When a single gas-phase pair of neutral Cr and Hf atoms (lowest-energy spin-unrestricted solution found) is calculated with scalar-relativistic r2SCAN, the mean-square total spin ⟨S²⟩ at a distance of 0.7 Å is 0.00, the mean-square total spin ⟨S²⟩ at a distance of 0.8 Å is 0.00, the mean-square total spin ⟨S²⟩ at a distance of 0.9 Å is 0.00, the mean-square total spin ⟨S²⟩ at a distance of 1 Å is 0.00, the mean-square total spin ⟨S²⟩ at a distance of 1.1 Å is 0.00 and the mean-square total spin ⟨S²⟩ at a distance of 1.2 Å is 0.00.

When an isolated pair of neutral Ge and As atoms (lowest electronic state found, spin-unrestricted) is calculated with scalar-relativistic r2SCAN, the mean-square total spin ⟨S²⟩ at a distance of 1.2 Å is 0.75, the mean-square total spin ⟨S²⟩ at a distance of 1.3 Å is 0.75, the mean-square total spin ⟨S²⟩ at a distance of 1.4 Å is 0.76, the mean-square total spin ⟨S²⟩ at a distance of 1.5 Å is 0.76, the mean-square total spin ⟨S²⟩ at a distance of 1.6 Å is 0.76 and the mean-square total spin ⟨S²⟩ at a distance of 1.8 Å is 0.76.

We ran scalar-relativistic r2SCAN on an isolated pair of neutral Sr and Hf atoms (lowest electronic state found, spin-unrestricted) and found that its mean-square total spin ⟨S²⟩ at a distance of 2.4 Å is 6.06, its mean-square total spin ⟨S²⟩ at a distance of 2.6 Å is 6.12 and its mean-square total spin ⟨S²⟩ at a distance of 2.8 Å is 6.10.

When a single gas-phase pair of neutral Ne and Sn atoms (lowest-energy spin-unrestricted solution found) is calculated with scalar-relativistic r2SCAN, the mean-square total spin ⟨S²⟩ at a distance of 0.5 Å is 0.00, the mean-square total spin ⟨S²⟩ at a distance of 0.6 Å is 0.00, the mean-square total spin ⟨S²⟩ at a distance of 0.7 Å is 0.00, the mean-square total spin ⟨S²⟩ at a distance of 0.8 Å is 0.00, the mean-square total spin ⟨S²⟩ at a distance of 0.9 Å is 2.01 and the mean-square total spin ⟨S²⟩ at a distance of 1 Å is 2.02.

We ran scalar-relativistic r2SCAN on a single gas-phase pair of neutral Na and Co atoms (lowest-energy spin-unrestricted solution found) and found that its mean-square total spin ⟨S²⟩ at a distance of 1.6 Å is 2.05, its mean-square total spin ⟨S²⟩ at a distance of 1.8 Å is 2.04, its mean-square total spin ⟨S²⟩ at a distance of 2 Å is 2.05 and its mean-square total spin ⟨S²⟩ at a distance of 2.2 Å is 2.05.

When an isolated pair of neutral Mg and Os atoms (lowest electronic state found, spin-unrestricted) is calculated with scalar-relativistic r2SCAN, the mean-square total spin ⟨S²⟩ at a distance of 2 Å is 6.05, the mean-square total spin ⟨S²⟩ at a distance of 2.2 Å is 6.06 and the mean-square total spin ⟨S²⟩ at a distance of 2.4 Å is 6.08.

We ran scalar-relativistic r2SCAN on a single gas-phase pair of neutral As and Pb atoms (lowest-energy spin-unrestricted solution found) and found that its mean-square total spin ⟨S²⟩ at a distance of 0.35 Å is 0.76, its mean-square total spin ⟨S²⟩ at a distance of 0.4 Å is 1.76, its mean-square total spin ⟨S²⟩ at a distance of 0.45 Å is 3.76, its mean-square total spin ⟨S²⟩ at a distance of 0.5 Å is 3.76, its mean-square total spin ⟨S²⟩ at a distance of 0.6 Å is 3.76 and its mean-square total spin ⟨S²⟩ at a distance of 0.7 Å is 0.77.

We ran scalar-relativistic r2SCAN on a single gas-phase pair of neutral S and Nb atoms (lowest-energy spin-unrestricted solution found) and found that its mean-square total spin ⟨S²⟩ at a distance of 1.8 Å is 3.77 and its mean-square total spin ⟨S²⟩ at a distance of 2 Å is 3.80.

When a single gas-phase pair of neutral K and Pb atoms (lowest-energy spin-unrestricted solution found) is calculated with scalar-relativistic r2SCAN, the mean-square total spin ⟨S²⟩ at a distance of 0.3 Å is 0.75, the mean-square total spin ⟨S²⟩ at a distance of 0.35 Å is 0.76, the mean-square total spin ⟨S²⟩ at a distance of 0.4 Å is 0.76, the mean-square total spin ⟨S²⟩ at a distance of 0.45 Å is 0.76, the mean-square total spin ⟨S²⟩ at a distance of 0.5 Å is 3.76 and the mean-square total spin ⟨S²⟩ at a distance of 0.6 Å is 8.76.

We ran scalar-relativistic r2SCAN on a single gas-phase pair of neutral H and Sc atoms (lowest-energy spin-unrestricted solution found) and found that its mean-square total spin ⟨S²⟩ at a distance of 0.6 Å is 0.00, its mean-square total spin ⟨S²⟩ at a distance of 0.7 Å is 0.00, its mean-square total spin ⟨S²⟩ at a distance of 0.8 Å is 0.00, its mean-square total spin ⟨S²⟩ at a distance of 0.9 Å is 0.00, its mean-square total spin ⟨S²⟩ at a distance of 1 Å is 0.00 and its mean-square total spin ⟨S²⟩ at a distance of 1.1 Å is 0.00.

When a single gas-phase pair of neutral Kr and Ir atoms (lowest-energy spin-unrestricted solution found) is calculated with scalar-relativistic r2SCAN, the mean-square total spin ⟨S²⟩ at a distance of 0.35 Å is 3.86, the mean-square total spin ⟨S²⟩ at a distance of 0.4 Å is 0.75, the mean-square total spin ⟨S²⟩ at a distance of 0.45 Å is 0.76, the mean-square total spin ⟨S²⟩ at a distance of 0.5 Å is 0.76, the mean-square total spin ⟨S²⟩ at a distance of 0.6 Å is 0.75 and the mean-square total spin ⟨S²⟩ at a distance of 0.7 Å is 0.75.

When a single gas-phase pair of neutral C and Sr atoms (lowest-energy spin-unrestricted solution found) is calculated with scalar-relativistic r2SCAN, the mean-square total spin ⟨S²⟩ at a distance of 0.4 Å is 0.68, the mean-square total spin ⟨S²⟩ at a distance of 0.45 Å is 0.00, the mean-square total spin ⟨S²⟩ at a distance of 0.5 Å is 0.00, the mean-square total spin ⟨S²⟩ at a distance of 0.6 Å is 0.00, the mean-square total spin ⟨S²⟩ at a distance of 0.7 Å is 0.00 and the mean-square total spin ⟨S²⟩ at a distance of 0.8 Å is 0.00.

When an isolated pair of neutral Mg and Al atoms (lowest electronic state found, spin-unrestricted) is calculated with scalar-relativistic r2SCAN, the mean-square total spin ⟨S²⟩ at a distance of 0.8 Å is 3.75, the mean-square total spin ⟨S²⟩ at a distance of 0.9 Å is 3.75, the mean-square total spin ⟨S²⟩ at a distance of 1 Å is 3.75, the mean-square total spin ⟨S²⟩ at a distance of 1.1 Å is 3.75, the mean-square total spin ⟨S²⟩ at a distance of 1.2 Å is 3.75 and the mean-square total spin ⟨S²⟩ at a distance of 1.3 Å is 3.75.

When a single gas-phase pair of neutral Co and Rh atoms (lowest-energy spin-unrestricted solution found) is calculated with scalar-relativistic r2SCAN, the mean-square total spin ⟨S²⟩ at a distance of 0.3 Å is 2.00, the mean-square total spin ⟨S²⟩ at a distance of 0.35 Å is 2.01, the mean-square total spin ⟨S²⟩ at a distance of 0.4 Å is 2.01, the mean-square total spin ⟨S²⟩ at a distance of 0.45 Å is 2.01, the mean-square total spin ⟨S²⟩ at a distance of 0.5 Å is 2.01 and the mean-square total spin ⟨S²⟩ at a distance of 0.6 Å is 2.05.

When an isolated pair of neutral Ca and W atoms (lowest electronic state found, spin-unrestricted) is calculated with scalar-relativistic r2SCAN, the mean-square total spin ⟨S²⟩ at a distance of 0.3 Å is 0.00, the mean-square total spin ⟨S²⟩ at a distance of 0.35 Å is 0.00, the mean-square total spin ⟨S²⟩ at a distance of 0.4 Å is 0.00, the mean-square total spin ⟨S²⟩ at a distance of 0.45 Å is 0.00, the mean-square total spin ⟨S²⟩ at a distance of 0.5 Å is 0.00 and the mean-square total spin ⟨S²⟩ at a distance of 0.6 Å is 0.00.

When a single gas-phase pair of neutral B and V atoms (lowest-energy spin-unrestricted solution found) is calculated with scalar-relativistic r2SCAN, the mean-square total spin ⟨S²⟩ at a distance of 0.1 Å is 2.00, the mean-square total spin ⟨S²⟩ at a distance of 0.125 Å is 1.00, the mean-square total spin ⟨S²⟩ at a distance of 0.15 Å is 1.00, the mean-square total spin ⟨S²⟩ at a distance of 0.2 Å is 1.00, the mean-square total spin ⟨S²⟩ at a distance of 0.25 Å is 1.00 and the mean-square total spin ⟨S²⟩ at a distance of 0.3 Å is 1.00.

When a single gas-phase pair of neutral H and He atoms (lowest-energy spin-unrestricted solution found) is calculated with scalar-relativistic r2SCAN, the mean-square total spin ⟨S²⟩ at a distance of 0.25 Å is 0.75, the mean-square total spin ⟨S²⟩ at a distance of 0.3 Å is 0.75, the mean-square total spin ⟨S²⟩ at a distance of 0.35 Å is 0.75, the mean-square total spin ⟨S²⟩ at a distance of 0.4 Å is 0.75, the mean-square total spin ⟨S²⟩ at a distance of 0.45 Å is 0.75 and the mean-square total spin ⟨S²⟩ at a distance of 0.5 Å is 0.75.

We ran scalar-relativistic r2SCAN on a single gas-phase pair of neutral Li and Ba atoms (lowest-energy spin-unrestricted solution found) and found that its mean-square total spin ⟨S²⟩ at a distance of 0.8 Å is 3.76, its mean-square total spin ⟨S²⟩ at a distance of 0.9 Å is 3.76, its mean-square total spin ⟨S²⟩ at a distance of 1 Å is 3.76, its mean-square total spin ⟨S²⟩ at a distance of 1.1 Å is 3.76, its mean-square total spin ⟨S²⟩ at a distance of 1.2 Å is 3.76 and its mean-square total spin ⟨S²⟩ at a distance of 1.3 Å is 3.76.

When a single gas-phase pair of neutral Mo and Au atoms (lowest-energy spin-unrestricted solution found) is calculated with scalar-relativistic r2SCAN, the mean-square total spin ⟨S²⟩ at a distance of 0.8 Å is 8.76, the mean-square total spin ⟨S²⟩ at a distance of 0.9 Å is 8.76, the mean-square total spin ⟨S²⟩ at a distance of 1 Å is 8.76, the mean-square total spin ⟨S²⟩ at a distance of 1.1 Å is 3.77, the mean-square total spin ⟨S²⟩ at a distance of 1.2 Å is 3.76 and the mean-square total spin ⟨S²⟩ at a distance of 1.3 Å is 3.76.

We ran scalar-relativistic r2SCAN on a single gas-phase pair of neutral Te and Tl atoms (lowest-energy spin-unrestricted solution found) and found that its mean-square total spin ⟨S²⟩ at a distance of 0.4 Å is 3.76, its mean-square total spin ⟨S²⟩ at a distance of 0.45 Å is 3.76, its mean-square total spin ⟨S²⟩ at a distance of 0.5 Å is 3.76, its mean-square total spin ⟨S²⟩ at a distance of 0.6 Å is 8.76, its mean-square total spin ⟨S²⟩ at a distance of 0.7 Å is 3.76 and its mean-square total spin ⟨S²⟩ at a distance of 0.8 Å is 3.76.

When a single gas-phase pair of neutral Ar and Tc atoms (lowest-energy spin-unrestricted solution found) is calculated with scalar-relativistic r2SCAN, the mean-square total spin ⟨S²⟩ at a distance of 0.25 Å is 3.82, the mean-square total spin ⟨S²⟩ at a distance of 0.3 Å is 8.75, the mean-square total spin ⟨S²⟩ at a distance of 0.35 Å is 3.80, the mean-square total spin ⟨S²⟩ at a distance of 0.4 Å is 3.75, the mean-square total spin ⟨S²⟩ at a distance of 0.45 Å is 0.79 and the mean-square total spin ⟨S²⟩ at a distance of 0.5 Å is 0.76.

When a single gas-phase pair of neutral H and Re atoms (lowest-energy spin-unrestricted solution found) is calculated with scalar-relativistic r2SCAN, the mean-square total spin ⟨S²⟩ at a distance of 0.07 Å is 6.02, the mean-square total spin ⟨S²⟩ at a distance of 0.1 Å is 6.02, the mean-square total spin ⟨S²⟩ at a distance of 0.125 Å is 6.02, the mean-square total spin ⟨S²⟩ at a distance of 0.15 Å is 6.02, the mean-square total spin ⟨S²⟩ at a distance of 0.2 Å is 6.02 and the mean-square total spin ⟨S²⟩ at a distance of 0.25 Å is 6.02.

We ran scalar-relativistic r2SCAN on a single gas-phase pair of neutral Ne and Ni atoms (lowest-energy spin-unrestricted solution found) and found that its mean-square total spin ⟨S²⟩ at a distance of 0.45 Å is 0.00, its mean-square total spin ⟨S²⟩ at a distance of 0.5 Å is 0.00, its mean-square total spin ⟨S²⟩ at a distance of 0.6 Å is 0.00, its mean-square total spin ⟨S²⟩ at a distance of 0.7 Å is 0.00, its mean-square total spin ⟨S²⟩ at a distance of 0.8 Å is 0.00 and its mean-square total spin ⟨S²⟩ at a distance of 0.9 Å is 0.00.

When a single gas-phase pair of neutral K and Ru atoms (lowest-energy spin-unrestricted solution found) is calculated with scalar-relativistic r2SCAN, the mean-square total spin ⟨S²⟩ at a distance of 2 Å is 1.06, the mean-square total spin ⟨S²⟩ at a distance of 2.2 Å is 3.75, the mean-square total spin ⟨S²⟩ at a distance of 2.4 Å is 3.82 and the mean-square total spin ⟨S²⟩ at a distance of 2.6 Å is 3.82.

We ran scalar-relativistic r2SCAN on an isolated pair of neutral Ar and K atoms (lowest electronic state found, spin-unrestricted) and found that its mean-square total spin ⟨S²⟩ at a distance of 1 Å is 1.23, its mean-square total spin ⟨S²⟩ at a distance of 1.1 Å is 0.75, its mean-square total spin ⟨S²⟩ at a distance of 1.2 Å is 0.79, its mean-square total spin ⟨S²⟩ at a distance of 1.3 Å is 0.76, its mean-square total spin ⟨S²⟩ at a distance of 1.4 Å is 0.75 and its mean-square total spin ⟨S²⟩ at a distance of 1.5 Å is 0.75.

When a single gas-phase pair of neutral Zr and I atoms (lowest-energy spin-unrestricted solution found) is calculated with scalar-relativistic r2SCAN, the mean-square total spin ⟨S²⟩ at a distance of 0.8 Å is 0.75, the mean-square total spin ⟨S²⟩ at a distance of 0.9 Å is 0.75, the mean-square total spin ⟨S²⟩ at a distance of 1 Å is 0.75, the mean-square total spin ⟨S²⟩ at a distance of 1.1 Å is 0.75, the mean-square total spin ⟨S²⟩ at a distance of 1.2 Å is 0.75 and the mean-square total spin ⟨S²⟩ at a distance of 1.3 Å is 0.86.

We ran scalar-relativistic r2SCAN on a single gas-phase pair of neutral Ag and La atoms (lowest-energy spin-unrestricted solution found) and found that its mean-square total spin ⟨S²⟩ at a distance of 2.4 Å is 2.01.

When a single gas-phase pair of neutral La and Ta atoms (lowest-energy spin-unrestricted solution found) is calculated with scalar-relativistic r2SCAN, the mean-square total spin ⟨S²⟩ at a distance of 0.4 Å is 0.00, the mean-square total spin ⟨S²⟩ at a distance of 0.45 Å is 0.00, the mean-square total spin ⟨S²⟩ at a distance of 0.5 Å is 0.00, the mean-square total spin ⟨S²⟩ at a distance of 0.6 Å is 0.00, the mean-square total spin ⟨S²⟩ at a distance of 0.7 Å is 6.03 and the mean-square total spin ⟨S²⟩ at a distance of 0.8 Å is 0.00.

When a single gas-phase pair of neutral Cl and Co atoms (lowest-energy spin-unrestricted solution found) is calculated with scalar-relativistic r2SCAN, the mean-square total spin ⟨S²⟩ at a distance of 1.8 Å is 2.01.

We ran scalar-relativistic r2SCAN on a single gas-phase pair of neutral Ne and P atoms (lowest-energy spin-unrestricted solution found) and found that its mean-square total spin ⟨S²⟩ at a distance of 0.35 Å is 0.75, its mean-square total spin ⟨S²⟩ at a distance of 0.4 Å is 0.75, its mean-square total spin ⟨S²⟩ at a distance of 0.45 Å is 0.75, its mean-square total spin ⟨S²⟩ at a distance of 0.5 Å is 0.75, its mean-square total spin ⟨S²⟩ at a distance of 0.6 Å is 0.77 and its mean-square total spin ⟨S²⟩ at a distance of 0.7 Å is 0.76.

We ran scalar-relativistic r2SCAN on a single gas-phase pair of neutral Cl and La atoms (lowest-energy spin-unrestricted solution found) and found that its mean-square total spin ⟨S²⟩ at a distance of 0.25 Å is 2.01, its mean-square total spin ⟨S²⟩ at a distance of 0.3 Å is 1.00, its mean-square total spin ⟨S²⟩ at a distance of 0.35 Å is 2.00, its mean-square total spin ⟨S²⟩ at a distance of 0.4 Å is 2.00, its mean-square total spin ⟨S²⟩ at a distance of 0.45 Å is 0.00 and its mean-square total spin ⟨S²⟩ at a distance of 0.5 Å is 0.00.

We ran scalar-relativistic r2SCAN on a single gas-phase pair of neutral Ne and Ag atoms (lowest-energy spin-unrestricted solution found) and found that its mean-square total spin ⟨S²⟩ at a distance of 1.1 Å is 0.75, its mean-square total spin ⟨S²⟩ at a distance of 1.2 Å is 0.75, its mean-square total spin ⟨S²⟩ at a distance of 1.3 Å is 0.75, its mean-square total spin ⟨S²⟩ at a distance of 1.4 Å is 0.75, its mean-square total spin ⟨S²⟩ at a distance of 1.5 Å is 0.75 and its mean-square total spin ⟨S²⟩ at a distance of 1.6 Å is 0.75.